First-principles data

Task: estimate the HISS result for Co₃Pd₂Ni₃ [#156] (remark: doubtful: the cells may be in different spin or electronic states, so their differences needn't come from the stated change).
Answer: density of states within about 0.4 eV of the Fermi level 0.296 states/eV per atom, spin polarisation near the Fermi level -26.92 % and largest spin moment on one atom 2.116 μB

Task: estimate the DFT-PBEsol result for Ag substituting for Ru (site 1 of 3) in Ru3Rh2Co7 [P3m1] (11.1% Ag).
Answer: density of states within about 0.4 eV of the Fermi level 1.155 states/eV per atom, spin polarisation near the Fermi level -14.96 %, net spin moment of the cell 36.09 μB and largest spin moment on one atom 1.783 μB

Q: What does DFT-PBEsol give for Y₂Au₂Sn [#136]?
A: The density of states within about 0.4 eV of the Fermi level is 0.467 states/eV per atom.

Task: estimate the DFT-r2SCAN result for vanadium replacing iron in tetrataenite (NiFe) (1 in 16) (remark: doubtful).
Answer: density of states within about 0.4 eV of the Fermi level 0.601 states/eV per atom, spin polarisation near the Fermi level -50.28 %, net spin moment of the cell 50.81 μB and largest spin moment on one atom 2.986 μB

Task: estimate the AM05 result for TiNiGe [#157].
Answer: density of states within about 0.4 eV of the Fermi level 0.722 states/eV per atom

Q: What does r2SCAN+SOC give for a B_C center (site 6 of 7) in Hf₂Ta₃Nb₂C₇ [#107] (7.14% B)?
A: The density of states within about 0.4 eV of the Fermi level is 0.282 states/eV per atom.

Q: What does optB88-vdW give for an I_Se center in TaMo₃S₆Se₂ [#187] (1 in 8)?
A: The density of states within about 0.4 eV of the Fermi level is 0.181 states/eV per atom.

Task: estimate the DFT-HSE06 result for a V_Ga[0] center in InGaNAs [#25] (32-atom cell).
Answer: density of states within about 0.4 eV of the Fermi level 0.133 states/eV per atom

Task: estimate the mBEEF result for a V_Ti[0] center (site 3 of 4) in ZrTi₄NbN₆ [#156] (48-atom cell) (remark: doubtful: the cells may differ in a second way, such as a distortion that only some of them made, so their differences needn't come from the stated change).
Answer: density of states within about 0.4 eV of the Fermi level 0.367 states/eV per atom

Q: What does DFT-HSE06 give for LaRuAsO [P4/nmm]?
A: The density of states within about 0.4 eV of the Fermi level is 0.208 states/eV per atom.

Task: estimate the DFT-PBEsol result for a P_N center in Hf₆InN [#148] (1 in 4).
Answer: density of states within about 0.4 eV of the Fermi level 0.861 states/eV per atom

Q: What does DFT-HSE06 give for a V_Si[0] center in ZrPd₂Si₂ [#139] (25-atom cell)?
A: The density of states within about 0.4 eV of the Fermi level is 0.411 states/eV per atom.

Q: What does DFT-PBEsol give for a S_P center in SrAuP [#71] (1 in 8)?
A: The density of states within about 0.4 eV of the Fermi level is 0.187 states/eV per atom.

Q: What does GAM give for an Y_Ba center (10-fold site) in Ba₃AlO₅ [#140] (1 in 24)?
A: The density of states within about 0.4 eV of the Fermi level is 0.834 states/eV per atom.

Task: estimate the rVV10 result for Ge substituting for Al (next to 4 P) in Ga3Al2P3Sb2 [R3m] (25% Ge).
Answer: density of states within about 0.4 eV of the Fermi level 0.111 states/eV per atom

Q: What does DFT (LDA) give for a La_Y center in YPtSn [#157] (1 in 9)?
A: The density of states within about 0.4 eV of the Fermi level is 0.364 states/eV per atom.

Q: What does DFT-HSE06 give for Mn substituting for Ti (11-fold site) in Ti6GeSi2 [P31m] (1 in 18) (remark: doubtful: the cells may be in different spin or electronic states, so their differences needn't come from the stated change)?
A: The density of states within about 0.4 eV of the Fermi level is 0.417 states/eV per atom.

Task: estimate the r2SCAN+SOC result for Sn substituting for Ga in a sheet of Ni3GaTe2 (11.1% Sn).
Answer: density of states within about 0.4 eV of the Fermi level 0.593 states/eV per atom

Task: estimate the r2SCAN+SOC result for HfNbMo₂N₄ [#156].
Answer: density of states within about 0.4 eV of the Fermi level 0.490 states/eV per atom

Task: estimate the DFT-r2SCAN result for FeRh₃Al₂ [#123].
Answer: density of states within about 0.4 eV of the Fermi level 0.401 states/eV per atom, spin polarisation near the Fermi level -46.15 % and largest spin moment on one atom 3.446 μB

Q: What does DFT-r2SCAN give for WMo₃C₂ [#3]?
A: The density of states within about 0.4 eV of the Fermi level is 0.524 states/eV per atom.

Task: estimate the DFT-HSE06 result for Zr₄AlN₃ [#194].
Answer: density of states within about 0.4 eV of the Fermi level 0.214 states/eV per atom

Task: estimate the WC result for a V_Y[0] center in YAlSi [#157] (54-atom cell).
Answer: density of states within about 0.4 eV of the Fermi level 0.435 states/eV per atom

Q: What does SG4 give for Ti₆PdSn [#200]?
A: The density of states within about 0.4 eV of the Fermi level is 1.256 states/eV per atom.